1. Zr2NiSi3 (Fmmm): r²SCAN (remark: metallic, and in good metals electrons carry most of the heat) B/G ratio 1.59, longitudinal sound velocity vL 7.10 km s⁻¹, vt 4.15 km s⁻¹, Debye sound velocity vD 4.60 km s⁻¹, T_Debye 546 K, κph,min 1.4 W m-1 K-1
2. HgZr2Br4 (C2/m): HSE computed min. direct gap 1.01 eV, computed fundamental gap including spin–orbit effects 0.99 eV, computed minimum direct band gap with spin-orbit coupling 1.01 eV
3. Zn3Fe2(SeO3)6 (P21/c): HSE computed Eg 3.57 eV
4. CaPt4Ge2 (P42/mnm): r²SCAN mean Ca Bader volume 13.0 Å3, mean Pt Bader volume 20.0 Å3, mean Ge Bader volume 14.0 Å3
5. Sr3MgNb2O9 (strontium magnesium niobate) (P-3m1): r²SCAN energy separation between the two highest valence bands 0.00 eV
6. CuAgAu2 (P4/mmm): r²SCAN average Bader charge of Cu 0.35 e, average Bader charge of Ag 0.19 e, average Bader charge of Au -0.27 e
7. ScCoNi (Imma): r²SCAN Co–Co nearest-neighbor distance 2.36 Å, Ni–Ni nearest-neighbor distance 2.44 Å, shortest Sc–Ni bond length 2.79 Å
8. Y2CuGa3 (Fmmm): r²SCAN atomic volume 19.8 Å³/atom
9. Sc4Pd2PtAg (R-3m): r²SCAN imaginary part of the dielectric constant due to interband transitions at 3 eV 5.1, imaginary part of the dielectric constant due to interband transitions at 5 eV 12
10. Fr2TeS2 (Cmc21): r2SCAN+rVV10 mean Fr Bader volume 42.0 Å3, mean Te Bader volume 35.7 Å3, mean S Bader volume 33.3 Å3
11. AuZn8 (I4/mmm): r²SCAN formation energy -0.03 eV per atom
12. C13H13FO4 (P21): r2SCAN+rVV10 atomic volume 8.6 Å³/atom
13. Sr2NiBr6 (P21/c): r2SCAN+U+rVV10 shortest Ni–Br bond length 2.53 Å, shortest Sr–Br bond length 3.04 Å
14. Gd5Pd2O12 (C2/m): r²SCAN average Bader charge of Gd 2.18 e, average Bader charge of Pd 1.55 e, average Bader charge of O -1.16 e
15. CuMg2Nb2O8 (C2/c): r²SCAN band-gap shift per unit pressure -20.7 meV/GPa, computed band-gap deformation potential dE_g/d ln V 2.83 eV, computed dE_g^dir/d ln V 2.97 eV, logarithmic volume derivative of the magnetic moment -0.06, bulk modulus −V(∂P/∂V) 137 GPa
16. LiZnAsS4 (I-4): r2SCAN shifted to the HSE06 gap refractive index extrapolated to infinite wavelength 2.23, high-frequency dielectric constant 4.96, RI at 589 nm 2.33, optical anisotropy Δn in the long-wavelength limit 0.074, 589 nm birefringence 0.076, Vd 16
17. NaAg2SbCl6 (R3): HSE computed Eg 4.08 eV
18. Sr3Pt7Sn2 (R-3m): r²SCAN DOS at the Fermi level 0.34 per eV per atom
19. MgGeN2 (magnesium germanium nitride) (Cm): r2SCAN shifted to the HSE06 gap n(589 nm) at 26° from c 2.18, n (λ = 589 nm, E at 17° to a) 2.21, refractive index for 589 nm light polarised parallel to the b-axis 2.22
20. V3CoIr6 (P21/m): r²SCAN absolute value of the spin moment μS at the Co site (SOC included) 1.78 μ_B, total spin moment (SOC included) 0.25 μB per formula unit
21. Li5CuF8 (R-3m): r²SCAN number of electrons in occupied 3d states per Cu atom 8.7, occupied Cu 3d band centre relative to the VBM -3.33 eV, number of electrons in occupied 2p states per F atom 5.7, occupied F 2p band centre relative to the VBM -1.71 eV
22. VTeSe4 (C2/m): HSE computed Eg 0.00 eV
23. Zr3Co2Al5 (P4/mbm): r²SCAN DOS at the Fermi level 0.46 per eV per atom
24. K4BiSc3O8 (R-3m): r²SCAN effective mass of electrons 1.20 m_e
25. Mn3Pd4Sn (I4/mmm): r²SCAN unscreened plasma energy of the conduction electrons 3.52 eV, minimum Drude plasma frequency over polarization directions 3.12 eV, −ε′/ε″ (633 nm) 0.06, absorptance averaged over the solar spectrum in the opaque limit 41 %, visible light transmission (VLT) through a 10 nm film 21 %, hyperbolic bandwidth 0.00 eV
26. Sr2Ag4InSn3 (P-4m2): r²SCAN L* 76, a* coordinate in CIELAB color space 11, b* (CIELAB color) 12, CIELAB chroma C* 16
27. La2RhGa8 (P4/mmm): r²SCAN DOS at the Fermi level 0.35 per eV per atom
28. SrPt2Al9 (I41/amd): r²SCAN atomic volume 17.3 Å³/atom
29. EuCu4P3 (P4/mmm): r²SCAN ε1 at 633 nm 6.4, ε″(633 nm) 9.1
30. Ag2ZnGeSe4 (I-4): r2SCAN shifted to the HSE06 gap computed absorption onset relative to the band gap 0.13 eV, direct absorption onset at α = 10 μm⁻¹ 2.35 eV, coefficient of direct absorption for 589 nm light 6.7 per μm, η_max of an ideal 0.5 μm thick solar cell (direct transitions only) 29.6 %
31. RbIn2PuBr6 (P1): r2SCAN+rVV10 shifted to the HSE06 gap refractive index extrapolated to infinite wavelength 1.88, high-frequency dielectric constant 3.53, RI at 589 nm 1.93, optical anisotropy Δn in the long-wavelength limit 0.031, 589 nm birefringence 0.035, Vd 23
32. HfTiAl (P63/mmc): r²SCAN DOS at the Fermi level 0.86 per eV per atom